Computed values

compound & space group & case & theory & theoretical Eg [eV] \\
\hline
Ag₂AlLa₈(110) surface & C2/m, No. 12 & 9.8 Å thick layer & BLYP & 0.00 \\
Ir₇NiSn₄ & C2/m, No. 12 & - & HSEsol & 0.00 \\